PBEsol gives LiCuZnHfS4 in P222 a bulk modulus of 62 GPa.

HSE06 predicts that Mg2TeS in Cm has a bulk modulus of 45 GPa.

PBEsol predicts that NbRu5Si4 in P4/mmm has a bulk modulus of 271 GPa.

PBEsol predicts that HgZn3Se2Te2 in R3m has a bulk modulus of 52 GPa.

rVV10 gives CoIn4 in Pm-3m a bulk modulus of 53 GPa.

MACE-MPA-0 (machine-learned potential) predicts that SrSnZnSb2 in Cmc2_1 has a bulk modulus of 37 GPa.

MACE-MPA-0 (machine-learned potential) predicts that NiPd2Si4 in C2/m has a bulk modulus of 132 GPa.

SevenNet-l3i5 (machine-learned potential) gives Hf6GaBi2 in P-62m (remark: doubtful: it relaxed to a cell whose proportions differ from the given one's by over 8%) a bulk modulus of 96 GPa.

PBEsol gives Cs5AuP2 in R-3m a bulk modulus of 19 GPa.

PET-MAD-S 1.6 (machine-learned potential) gives SrMgAg2Zn2 in P-3m1 a bulk modulus of 49 GPa.

SevenNet-l3i5 (machine-learned potential) gives MgCd3Sn2O8 in Pm a bulk modulus of 135 GPa.

PET-OMat-S (machine-learned potential) predicts that Ti2Cu3Al in Cmmm has a bulk modulus of 122 GPa.

PET-MAD-S 1.6 (machine-learned potential) gives Al5Ga3N4P4 in P1 a bulk modulus of 123 GPa.

MACE-MPA-0 (machine-learned potential) gives Sc6Bi3SbTe2 in C2 a bulk modulus of 60 GPa.

EAM (force field) predicts that Ti2WCo in Cmmm has a bulk modulus of 166 GPa.

PET-OMat-S (machine-learned potential) predicts that Li9MgCo2O3 in P-3m1 has a bulk modulus of 45 GPa.

PET-OMat-S (machine-learned potential) predicts that BaIrAl4 in Pmma has a bulk modulus of 63 GPa.

PBE0 predicts that Hf3TiO8 in Immm has a bulk modulus of 229 GPa.

MACE-MPA-0 (machine-learned potential) gives MgYPd5P2 in P4/mmm a bulk modulus of 126 GPa.

r2SCAN predicts that AgSnSiP3 in P1 has a bulk modulus of 77 GPa.

PBEsol predicts that Sr2Ni3 in Cmce has a bulk modulus of 63 GPa.

EAM (force field) gives W3Ag in Immm (remark: doubtful: it relaxed to a cell whose proportions differ from the given one's by over 8%) a bulk modulus of 274 GPa.

r2SCAN gives RbCdInI4Br2 in C2 a bulk modulus of 13 GPa.

SOGGA gives NaAgGa2Se4 in I-4 a bulk modulus of 46 GPa.

PBEsol predicts that Ta5Ru6Cu in Immm has a bulk modulus of 269 GPa.

MACE-MPA-0 (machine-learned potential) predicts that Mg2Zn4S5Te in Cm has a bulk modulus of 54 GPa.

MACE-MPA-0+D3(BJ) (machine-learned potential) gives InGa3S4 in Cm a bulk modulus of 33 GPa.

r2SCAN predicts that Fe10CoPd in C2/m has a bulk modulus of 173 GPa.

PBEsol gives Fe2MoMn in Immm a bulk modulus of 253 GPa.

PBEsol gives Fe3Co in P4/nmm a bulk modulus of 204 GPa.

PBEsol gives Y5AuSe4 in I4/m a bulk modulus of 82 GPa.

PET-MAD-S 1.6 (machine-learned potential) gives RbBrF in I4/mmm a bulk modulus of 23 GPa.